Calculations on gaseous BHCl2 (name: dichloroborane) with ωB97X-D3(BJ) yield a charge on the B atom from Hirshfeld population analysis (HPA) of 0.16 e, a charge on the H atom from Hirshfeld population analysis (HPA) of -0.04 e and a Hirshfeld net atomic charge on each chlorine of -0.06 e.
Calculations on gaseous BMe3(NH3)⁺ (doublet, cation of: amminetrimethylboron) with ωB97X-D3(BJ) yield a charge on the B atom from Hirshfeld population analysis (HPA) of 0.19 e, a lowest net Hirshfeld charge of an individual CH₃ ligand of 0.01 e, a q_max (Hirshfeld, single CH3 ligand) of 0.27 e, a net charge on the ammine ligand from Hirshfeld population analysis of 0.53 e, a B Hirshfeld spin population of 0.15 and a lowest net spin N_α − N_β on one Me ligand (Hirshfeld partitioning) of 0.07.
With ωB97X-D3(BJ), we obtain for gaseous BHFCl⁺ (doublet, cation of: chlorofluoroborane) a charge on the B atom from Hirshfeld population analysis (HPA) of 0.45 e, a charge on the H atom from Hirshfeld population analysis (HPA) of 0.14 e, a charge on the F atom from Hirshfeld population analysis (HPA) of 0.00 e, a charge on the Cl atom from Hirshfeld population analysis (HPA) of 0.41 e, a B Hirshfeld spin population of 0.15 and a H Hirshfeld spin population of 0.24.
With ωB97X-D3(BJ), we obtain for gaseous BCl(NH2)⁺ (singlet, cation of: amidochloroboron) a charge on the B atom from Hirshfeld population analysis (HPA) of 0.48 e, a charge on the Cl atom from Hirshfeld population analysis (HPA) of 0.25 e and a Hirshfeld charge of the amido ligand of 0.27 e.
With ωB97X-D3(BJ), we obtain for gaseous BCl(NEtMe) (name: chloro(ethylmethylamido)boron) a charge on the B atom from Hirshfeld population analysis (HPA) of 0.06 e, a charge on the Cl atom from Hirshfeld population analysis (HPA) of -0.10 e, a Hirshfeld charge on the NEtMe ligand of 0.04 e, a B Hirshfeld spin population of 0.75, a Cl Hirshfeld spin population of 0.13 and a spin population on the NMeEt fragment from Hirshfeld analysis of 0.11.
Calculations on gaseous BCl2I (name: dichloroiodoborane) with ωB97X-D3(BJ) yield a charge on the B atom from Hirshfeld population analysis (HPA) of 0.11 e, a Hirshfeld net atomic charge on each chlorine of -0.05 e and a charge on the I atom from Hirshfeld population analysis (HPA) of -0.02 e.
With ωB97X-D3(BJ), we obtain for gaseous BMe2(OH)⁺ (doublet, cation of: hydroxydimethylborane) a charge on the B atom from Hirshfeld population analysis (HPA) of 0.35 e, a lowest net Hirshfeld charge of an individual CH₃ ligand of 0.25 e, a q_max (Hirshfeld, single CH3 ligand) of 0.30 e, a sum of Hirshfeld atomic charges over the OH ligand of 0.10 e, a B Hirshfeld spin population of 0.18 and a lowest net spin N_α − N_β on one Me ligand (Hirshfeld partitioning) of 0.33.
With ωB97X-D3(BJ), we obtain for gaseous BHEt (name: ethylhydridoboron) a charge on the B atom from Hirshfeld population analysis (HPA) of 0.10 e, a Hirshfeld charge of the lone H atom attached to the central B atom of -0.06 e, a q_Hirshfeld(Et) of -0.05 e, a B Hirshfeld spin population of 0.79, a Hirshfeld atomic spin population of the lone hydrogen atom on the central boron of 0.07 and a Hirshfeld-integrated spin density on the ethyl moiety of 0.15.